DFT results

With r²SCAN+U shifted to the HSE06 gap, we obtain for Mo3 O8 Tl1 (space group C2/m, No. 12) a refractive index in the long-wavelength limit of 2.14, an electronic part of the relative permittivity (εel) of 4.58, a real refractive index (589 nm) of 2.34, a Δn (long-wavelength limit) of 0.057, a birefringence (λ = 589 nm) of 0.182 and an energy at which direct absorption first reaches 1 per micrometre of 2.48 eV.

Calculations on Cl6 Mg1 Nd1 Tl1 (space group P3̄1c, No. 163) with r²SCAN+rVV10 shifted to the HSE06 gap yield a refractive index in the long-wavelength limit of 1.77, an electronic part of the relative permittivity (εel) of 3.14, a real refractive index (589 nm) of 1.81, a Δn (long-wavelength limit) of 0.018, a birefringence (λ = 589 nm) of 0.019 and a Vd of 32.

Calculations on C₂₂H₃₂N₁₂O₁₀Zn (space group P1̄, No. 2) with r²SCAN+rVV10 shifted to the HSE06 gap yield a refractive index in the long-wavelength limit of 1.76, an electronic part of the relative permittivity (εel) of 3.09, a real refractive index (589 nm) of 1.80, a Δn (long-wavelength limit) of 0.418, a birefringence (λ = 589 nm) of 0.475 and a Vd of 22.

Calculations on TiTaO4 (space group I41md) with r²SCAN+U shifted to the HSE06 gap yield a refractive index in the long-wavelength limit of 2.24, an electronic part of the relative permittivity (εel) of 5.03, a real refractive index (589 nm) of 2.37, a Δn (long-wavelength limit) of 0.141, a birefringence (λ = 589 nm) of 0.253 and an energy at which direct absorption first reaches 1 per micrometre of 2.43 eV.

Calculations on N6 Na3 Pu1 U2 (space group C2/m, No. 12) with r²SCAN shifted to the HSE06 gap yield a refractive index in the long-wavelength limit of 2.60, an electronic part of the relative permittivity (εel) of 6.75, a real refractive index (589 nm) of 3.14, a Δn (long-wavelength limit) of 0.667, a birefringence (λ = 589 nm) of 1.330 and an energy at which direct absorption first reaches 1 per micrometre of 2.04 eV.

With r²SCAN+rVV10 shifted to the HSE06 gap, we obtain for P2 Rb1 S7 Sn1 (space group C2, No. 5) a refractive index in the long-wavelength limit of 2.82, an electronic part of the relative permittivity (εel) of 7.94, a real refractive index (589 nm) of 2.78, a Δn (long-wavelength limit) of 0.633, a birefringence (λ = 589 nm) of 0.374 and an energy at which direct absorption first reaches 1 per micrometre of 0.71 eV.

Calculations on Ge1 K1 Nd1 S4 (space group P2₁, No. 4) with r²SCAN+rVV10 shifted to the HSE06 gap yield a refractive index in the long-wavelength limit of 2.21, an electronic part of the relative permittivity (εel) of 4.88, a real refractive index (589 nm) of 2.30, a Δn (long-wavelength limit) of 0.087, a birefringence (λ = 589 nm) of 0.107 and a Vd of 18.

With r²SCAN+rVV10 shifted to the HSE06 gap, we obtain for Cl1 Cu1 Te2 (space group P2₁/c, No. 14) a refractive index in the long-wavelength limit of 3.01, an electronic part of the relative permittivity (εel) of 9.07, a real refractive index (589 nm) of 3.42, a Δn (long-wavelength limit) of 0.319, a birefringence (λ = 589 nm) of 0.331 and an energy at which direct absorption first reaches 1 per micrometre of 1.61 eV.

Calculations on Cs2NaHoCl6 (space group Fm-3m) with r²SCAN+rVV10 shifted to the HSE06 gap (remark: 4f levels left out) yield a refractive index in the long-wavelength limit of 1.68, an electronic part of the relative permittivity (εel) of 2.81, a real refractive index (589 nm) of 1.70, a Vd of 46, an energy at which direct absorption first reaches 1 per micrometre of 6.83 eV and a calculated absorption onset relative to the band gap of 0.18 eV.

With r²SCAN shifted to the HSE06 gap, we obtain for H4 Li2 Mg1 (space group Pbam, No. 55) a refractive index in the long-wavelength limit of 1.81, an electronic part of the relative permittivity (εel) of 3.29, a real refractive index (589 nm) of 1.86, a Δn (long-wavelength limit) of 0.044, a birefringence (λ = 589 nm) of 0.050 and a Vd of 24.

With r²SCAN+rVV10 shifted to the HSE06 gap, we obtain for Cl6 Cs1 In2 K3 (space group C2/m, No. 12) a refractive index in the long-wavelength limit of 1.77, an electronic part of the relative permittivity (εel) of 3.13, a real refractive index (589 nm) of 1.82, a Δn (long-wavelength limit) of 0.004, a birefringence (λ = 589 nm) of 0.003 and a Vd of 20.

With r²SCAN shifted to the HSE06 gap, we obtain for Cs1 F6 Hf1 Tl1 (space group P312, No. 149) a refractive index in the long-wavelength limit of 1.51, an electronic part of the relative permittivity (εel) of 2.27, a real refractive index (589 nm) of 1.52, a Δn (long-wavelength limit) of 0.022, a birefringence (λ = 589 nm) of 0.022 and a Vd of 48.

Calculations on Na2 O4 Sr1 Th1 (space group P2/m, No. 10) with r²SCAN shifted to the HSE06 gap yield a refractive index in the long-wavelength limit of 1.81, an electronic part of the relative permittivity (εel) of 3.27, a real refractive index (589 nm) of 1.84, a Δn (long-wavelength limit) of 0.098, a birefringence (λ = 589 nm) of 0.106 and a Vd of 38.

Calculations on Bi1 Cl6 Cr1 (space group C2, No. 5) with r²SCAN+U+rVV10 shifted to the HSE06 gap yield a refractive index in the long-wavelength limit of 2.01, an electronic part of the relative permittivity (εel) of 4.05, a real refractive index (589 nm) of 2.08, a Δn (long-wavelength limit) of 0.093, a birefringence (λ = 589 nm) of 0.105 and a Vd of 20.

With r²SCAN+rVV10 shifted to the HSE06 gap, we obtain for Cs1 La1 Mn1 Te3 (space group Cmcm, No. 63) a refractive index in the long-wavelength limit of 2.42, an electronic part of the relative permittivity (εel) of 5.88, a real refractive index (589 nm) of 2.69, a Δn (long-wavelength limit) of 0.186, a birefringence (λ = 589 nm) of 0.322 and an energy at which direct absorption first reaches 1 per micrometre of 2.63 eV.

With r²SCAN+rVV10 shifted to the HSE06 gap, we obtain for Cd2 In1 Li1 Se4 (space group Cm, No. 8) a refractive index in the long-wavelength limit of 2.41, an electronic part of the relative permittivity (εel) of 5.79, a real refractive index (589 nm) of 2.61, a Δn (long-wavelength limit) of 0.042, a birefringence (λ = 589 nm) of 0.103 and an energy at which direct absorption first reaches 1 per micrometre of 1.79 eV.

Calculations on Ba3 Mg1 O6 Pb2 (space group P3̄m1, No. 164) with r²SCAN shifted to the HSE06 gap yield a refractive index in the long-wavelength limit of 2.16, an electronic part of the relative permittivity (εel) of 4.65, a real refractive index (589 nm) of 2.26, a Δn (long-wavelength limit) of 0.005, a birefringence (λ = 589 nm) of 0.022 and a Vd of 14.

With r²SCAN shifted to the HSE06 gap, we obtain for Am1 Fr4 O5 (space group C2, No. 5) a refractive index in the long-wavelength limit of 1.92, an electronic part of the relative permittivity (εel) of 3.68, a real refractive index (589 nm) of 2.00, a Δn (long-wavelength limit) of 0.130, a birefringence (λ = 589 nm) of 0.156 and an energy at which direct absorption first reaches 1 per micrometre of 2.27 eV.

With r²SCAN+U shifted to the HSE06 gap, we obtain for Ni1 O6 Sr2 W1 (space group I4/m, No. 87) a refractive index in the long-wavelength limit of 2.13, an electronic part of the relative permittivity (εel) of 4.53, a real refractive index (589 nm) of 2.19, a Δn (long-wavelength limit) of 0.004, a birefringence (λ = 589 nm) of 0.003 and a Vd of 24.

Calculations on Ca1 H6 N3 Rb1 (space group C2/c, No. 15) with r²SCAN shifted to the HSE06 gap yield a refractive index in the long-wavelength limit of 1.63, an electronic part of the relative permittivity (εel) of 2.66, a real refractive index (589 nm) of 1.66, a Δn (long-wavelength limit) of 0.050, a birefringence (λ = 589 nm) of 0.068 and a Vd of 31.

With r²SCAN+U shifted to the HSE06 gap, we obtain for Al1 Cr1 O6 Sb1 (space group P4₂nm, No. 102) a refractive index in the long-wavelength limit of 2.24, an electronic part of the relative permittivity (εel) of 5.00, a real refractive index (589 nm) of 2.52, a Δn (long-wavelength limit) of 0.060, a birefringence (λ = 589 nm) of 0.101 and an energy at which direct absorption first reaches 1 per micrometre of 2.26 eV.

With r²SCAN shifted to the HSE06 gap, we obtain for LiReO4 (space group P-1) a refractive index in the long-wavelength limit of 1.88, an electronic part of the relative permittivity (εel) of 3.54, a real refractive index (589 nm) of 1.92, a Δn (long-wavelength limit) of 0.018, a birefringence (λ = 589 nm) of 0.020 and a Vd of 30.

Calculations on Ca1 Se3 Sr2 (space group Immm, No. 71) with r²SCAN+rVV10 shifted to the HSE06 gap yield a refractive index in the long-wavelength limit of 2.20, an electronic part of the relative permittivity (εel) of 4.82, a real refractive index (589 nm) of 2.30, a Δn (long-wavelength limit) of 0.002, a birefringence (λ = 589 nm) of 0.002 and a Vd of 15.

Calculations on F1 O4 Pa1 Si1 (space group C2/m, No. 12) with r²SCAN shifted to the HSE06 gap yield a refractive index in the long-wavelength limit of 1.81, an electronic part of the relative permittivity (εel) of 3.28, a real refractive index (589 nm) of 1.85, a Δn (long-wavelength limit) of 0.015, a birefringence (λ = 589 nm) of 0.018 and a Vd of 32.

With r²SCAN+rVV10 shifted to the HSE06 gap, we obtain for C₁₆H₁₄BN₆Tl (space group P2₁, No. 4) a refractive index in the long-wavelength limit of 1.87, an electronic part of the relative permittivity (εel) of 3.48, a real refractive index (589 nm) of 1.93, a Δn (long-wavelength limit) of 0.052, a birefringence (λ = 589 nm) of 0.065 and a Vd of 17.

Calculations on Li2 O3 Pb1 (space group C2/c, No. 15) with r²SCAN shifted to the HSE06 gap yield a refractive index in the long-wavelength limit of 2.05, an electronic part of the relative permittivity (εel) of 4.20, a real refractive index (589 nm) of 2.13, a Δn (long-wavelength limit) of 0.031, a birefringence (λ = 589 nm) of 0.026 and a Vd of 17.

Calculations on As2 Cs1 O8 Ru1 (space group P3̄, No. 147) with r²SCAN shifted to the HSE06 gap yield a refractive index in the long-wavelength limit of 2.02, an electronic part of the relative permittivity (εel) of 4.07, a real refractive index (589 nm) of 2.19, a Δn (long-wavelength limit) of 0.021, a birefringence (λ = 589 nm) of 0.072 and an energy at which direct absorption first reaches 1 per micrometre of 2.52 eV.

Calculations on orthorhombic Cu₂MnGeSe₄ with r²SCAN shifted to the HSE06 gap yield a refractive index in the long-wavelength limit of 2.92, an electronic part of the relative permittivity (εel) of 8.54, a real refractive index (589 nm) of 3.18, a Δn (long-wavelength limit) of 0.141, a birefringence (λ = 589 nm) of 0.458 and an energy at which direct absorption first reaches 1 per micrometre of 1.39 eV.

With r²SCAN+U shifted to the HSE06 gap, we obtain for Co1 F6 Mg2 (space group R3, No. 146) a refractive index in the long-wavelength limit of 1.41, an electronic part of the relative permittivity (εel) of 1.99, a real refractive index (589 nm) of 1.42, a Δn (long-wavelength limit) of 0.011, a birefringence (λ = 589 nm) of 0.012 and a Vd of 95.

With r²SCAN shifted to the HSE06 gap, we obtain for Br2 F6 Os1 Rb3 (space group P3̄m1, No. 164) a refractive index in the long-wavelength limit of 1.60, an electronic part of the relative permittivity (εel) of 2.57, a real refractive index (589 nm) of 1.64, a Δn (long-wavelength limit) of 0.008, a birefringence (λ = 589 nm) of 0.003 and a Vd of 16.

Calculations on Ho1 Pm2 Rb3 Se6 (space group C2/m, No. 12) with r²SCAN+rVV10 shifted to the HSE06 gap yield a refractive index in the long-wavelength limit of 2.27, an electronic part of the relative permittivity (εel) of 5.17, a real refractive index (589 nm) of 2.42, a Δn (long-wavelength limit) of 0.117, a birefringence (λ = 589 nm) of 0.164 and a Vd of 10.

Calculations on Na2 O3 Se1 (space group P2₁/c, No. 14) with r²SCAN shifted to the HSE06 gap yield a refractive index in the long-wavelength limit of 1.71, an electronic part of the relative permittivity (εel) of 2.93, a real refractive index (589 nm) of 1.74, a Δn (long-wavelength limit) of 0.144, a birefringence (λ = 589 nm) of 0.155 and a Vd of 38.